YScN2 (P4/mmm), holes by HSE06+SOC => Seebeck coefficient at room temperature and a carrier concentration of 1e+18 cm⁻³ 478 μV K⁻¹, Seebeck coefficient at room temperature and a carrier concentration of 1e+19 cm⁻³ 286 μV K⁻¹, Seebeck coefficient at room temperature and a carrier concentration of 1e+20 cm⁻³ 131 μV K⁻¹, Seebeck coefficient at room temperature and a carrier concentration of 1e+21 cm⁻³ 39 μV K⁻¹
Ag₂InGaTe₄ (I-4, No. 82), electron transport by r2SCAN+SOC (remark: The undoped crystal's own electrons and holes change the coefficient by 10 μV/K or more up to 10¹⁸ per cm³ at 900 K, and the second set's often at heavier doping and lower temperature too. Those values hang on the gap, and on giving electrons and holes the same relaxation time. r2SCAN usually makes a gap too narrow. HSE06 gives these bands a gap of 0.93 eV) => Seebeck coefficient at room temperature and a carrier concentration of 1e+18 cm⁻³ -168 μV K⁻¹, Seebeck coefficient at room temperature and a carrier concentration of 1e+19 cm⁻³ -55 μV K⁻¹
Ag2SnTeSe2 (Cmc21), holes by r2SCAN+SOC (remark: The undoped crystal's own electrons and holes change the coefficient by 10 μV/K or more up to 10¹⁸ per cm³ at 300 K, up to 10¹⁹ at 600 K and up to 10²⁰ at 900 K, and the second set's often at heavier doping and lower temperature too. Those values, of which some even have their sign reversed, hang on the gap, and on giving electrons and holes the same relaxation time. r2SCAN usually makes a gap too narrow. HSE06 gives these bands a gap of 0.63 eV) => Seebeck coefficient at room temperature and a carrier concentration of 1e+18 cm⁻³ 407 μV K⁻¹, Seebeck coefficient at room temperature and a carrier concentration of 1e+19 cm⁻³ 272 μV K⁻¹, Seebeck coefficient at room temperature and a carrier concentration of 1e+20 cm⁻³ 129 μV K⁻¹, Seebeck coefficient at room temperature and a carrier concentration of 1e+21 cm⁻³ 53 μV K⁻¹
Ca₂Bi₂O₅ (P2₁/c, No. 14), valence-band holes by r2SCAN+SOC => Seebeck coefficient at room temperature and a carrier concentration of 1e+18 cm⁻³ 553 μV K⁻¹, Seebeck coefficient at room temperature and a carrier concentration of 1e+19 cm⁻³ 359 μV K⁻¹, Seebeck coefficient at room temperature and a carrier concentration of 1e+20 cm⁻³ 188 μV K⁻¹, Seebeck coefficient at room temperature and a carrier concentration of 1e+21 cm⁻³ 53 μV K⁻¹
Y₄C₇ (P2₁/c, No. 14), electron transport by HSE06+SOC => Seebeck coefficient at room temperature and a carrier concentration of 1e+18 cm⁻³ -571 μV K⁻¹, Seebeck coefficient at room temperature and a carrier concentration of 1e+19 cm⁻³ -375 μV K⁻¹, Seebeck coefficient at room temperature and a carrier concentration of 1e+20 cm⁻³ -193 μV K⁻¹, Seebeck coefficient at room temperature and a carrier concentration of 1e+21 cm⁻³ -56 μV K⁻¹
TbRuAsO (P4/nmm, No. 129), electron transport by r2SCAN+SOC (remark: The undoped crystal's own electrons and holes change the coefficient by 10 μV/K or more up to 10²¹ per cm³ at 300 K, up to 10²¹ at 600 K and up to 10²¹ at 900 K, and the second set's often at heavier doping and lower temperature too. Those values, of which some even have their sign reversed, hang on the overlap, and on giving electrons and holes the same relaxation time. r2SCAN can close a real gap. In the DFT code and without spin-orbit coupling, HSE06 gives these bands no gap) => Seebeck coefficient at room temperature and a carrier concentration of 1e+18 cm⁻³ 6 μV K⁻¹, Seebeck coefficient at room temperature and a carrier concentration of 1e+19 cm⁻³ 6 μV K⁻¹, Seebeck coefficient at room temperature and a carrier concentration of 1e+20 cm⁻³ 6 μV K⁻¹, Seebeck coefficient at room temperature and a carrier concentration of 1e+21 cm⁻³ 6 μV K⁻¹
rhombohedral Al₄C₃ (R-3m, No. 166), valence-band holes by HSE06+SOC => Seebeck coefficient at room temperature and a carrier concentration of 1e+18 cm⁻³ 662 μV K⁻¹, Seebeck coefficient at room temperature and a carrier concentration of 1e+19 cm⁻³ 464 μV K⁻¹, Seebeck coefficient at room temperature and a carrier concentration of 1e+20 cm⁻³ 268 μV K⁻¹, Seebeck coefficient at room temperature and a carrier concentration of 1e+21 cm⁻³ 89 μV K⁻¹
SrCa₂(PO₄)₂ (R-3m, No. 166), valence-band holes by r2SCAN+SOC => Seebeck coefficient at room temperature and a carrier concentration of 1e+18 cm⁻³ 726 μV K⁻¹, Seebeck coefficient at room temperature and a carrier concentration of 1e+19 cm⁻³ 528 μV K⁻¹, Seebeck coefficient at room temperature and a carrier concentration of 1e+20 cm⁻³ 332 μV K⁻¹, Seebeck coefficient at room temperature and a carrier concentration of 1e+21 cm⁻³ 154 μV K⁻¹
L12 TaIr₃ (Pm-3m, No. 221), electron transport by r2SCAN+SOC (remark: The undoped crystal's own electrons and holes change the coefficient by 10 μV/K or more up to 10²¹ per cm³ at 300 K, up to 10²¹ at 600 K and up to 10²¹ at 900 K, and the second set's often at heavier doping and lower temperature too. Those values hang on the overlap, and on giving electrons and holes the same relaxation time) => Seebeck coefficient at room temperature and a carrier concentration of 1e+18 cm⁻³ -1 μV K⁻¹, Seebeck coefficient at room temperature and a carrier concentration of 1e+19 cm⁻³ -1 μV K⁻¹, Seebeck coefficient at room temperature and a carrier concentration of 1e+20 cm⁻³ -1 μV K⁻¹, Seebeck coefficient at room temperature and a carrier concentration of 1e+21 cm⁻³ -1 μV K⁻¹
half-Heusler ThPtSn, valence-band holes by r2SCAN+SOC (remark: The undoped crystal's own electrons and holes change the coefficient by 10 μV/K or more up to 10¹⁸ per cm³ at 600 K and up to 10¹⁹ at 900 K, and the second set's often at heavier doping and lower temperature too. Those values hang on the gap, and on giving electrons and holes the same relaxation time. HSE06 gives these bands a gap of 0.95 eV) => Seebeck coefficient at room temperature and a carrier concentration of 1e+18 cm⁻³ 571 μV K⁻¹, Seebeck coefficient at room temperature and a carrier concentration of 1e+19 cm⁻³ 374 μV K⁻¹, Seebeck coefficient at room temperature and a carrier concentration of 1e+20 cm⁻³ 188 μV K⁻¹, Seebeck coefficient at room temperature and a carrier concentration of 1e+21 cm⁻³ 59 μV K⁻¹
Ca₂ZnSb₂ (Cmc2₁, No. 36), electron transport by HSE06+SOC => Seebeck coefficient at room temperature and a carrier concentration of 1e+18 cm⁻³ -380 μV K⁻¹, Seebeck coefficient at room temperature and a carrier concentration of 1e+19 cm⁻³ -192 μV K⁻¹, Seebeck coefficient at room temperature and a carrier concentration of 1e+20 cm⁻³ -57 μV K⁻¹
Ca₃ZnO₄ (P4/mmm, No. 123), valence-band holes by HSE06+SOC => Seebeck coefficient at room temperature and a carrier concentration of 1e+18 cm⁻³ 726 μV K⁻¹, Seebeck coefficient at room temperature and a carrier concentration of 1e+19 cm⁻³ 527 μV K⁻¹, Seebeck coefficient at room temperature and a carrier concentration of 1e+20 cm⁻³ 330 μV K⁻¹, Seebeck coefficient at room temperature and a carrier concentration of 1e+21 cm⁻³ 141 μV K⁻¹
SrCaZnAs₂ (Cmc2₁, No. 36), valence-band holes by HSE06+SOC => Seebeck coefficient at room temperature and a carrier concentration of 1e+18 cm⁻³ 395 μV K⁻¹, Seebeck coefficient at room temperature and a carrier concentration of 1e+19 cm⁻³ 211 μV K⁻¹, Seebeck coefficient at room temperature and a carrier concentration of 1e+20 cm⁻³ 90 μV K⁻¹, Seebeck coefficient at room temperature and a carrier concentration of 1e+21 cm⁻³ 33 μV K⁻¹
AgIn₃Sb₂Te₂ (P-4m2, No. 115), valence-band holes by r2SCAN+SOC (remark: The undoped crystal's own electrons and holes change the coefficient by 10 μV/K or more up to 10¹⁹ per cm³ at 300 K, up to 10¹⁹ at 600 K and up to 10²⁰ at 900 K, and the second set's often at heavier doping and lower temperature too. Those values, of which some even have their sign reversed, hang on the gap, and on giving electrons and holes the same relaxation time. r2SCAN usually makes a gap too narrow. HSE06 gives these bands a gap of 0.27 eV) => Seebeck coefficient at room temperature and a carrier concentration of 1e+18 cm⁻³ 13 μV K⁻¹, Seebeck coefficient at room temperature and a carrier concentration of 1e+19 cm⁻³ 199 μV K⁻¹, Seebeck coefficient at room temperature and a carrier concentration of 1e+20 cm⁻³ 89 μV K⁻¹, Seebeck coefficient at room temperature and a carrier concentration of 1e+21 cm⁻³ 25 μV K⁻¹
Ta₃Ga₂ (P4/mbm, No. 127), valence-band holes by r2SCAN+SOC (remark: The undoped crystal's own electrons and holes change the coefficient by 10 μV/K or more up to 10²¹ per cm³ at 300 K, up to 10²¹ at 600 K and up to 10²¹ at 900 K, and the second set's often at heavier doping and lower temperature too. Those values hang on the overlap, and on giving electrons and holes the same relaxation time. HSE06 gives these bands no gap) => Seebeck coefficient at room temperature and a carrier concentration of 1e+18 cm⁻³ 8 μV K⁻¹, Seebeck coefficient at room temperature and a carrier concentration of 1e+19 cm⁻³ 8 μV K⁻¹, Seebeck coefficient at room temperature and a carrier concentration of 1e+20 cm⁻³ 8 μV K⁻¹, Seebeck coefficient at room temperature and a carrier concentration of 1e+21 cm⁻³ 7 μV K⁻¹
Rb2SiAs2 (Ibam), electrons by r2SCAN+SOC => Seebeck coefficient at room temperature and a carrier concentration of 1e+18 cm⁻³ -546 μV K⁻¹, Seebeck coefficient at room temperature and a carrier concentration of 1e+19 cm⁻³ -350 μV K⁻¹, Seebeck coefficient at room temperature and a carrier concentration of 1e+20 cm⁻³ -170 μV K⁻¹, Seebeck coefficient at room temperature and a carrier concentration of 1e+21 cm⁻³ -79 μV K⁻¹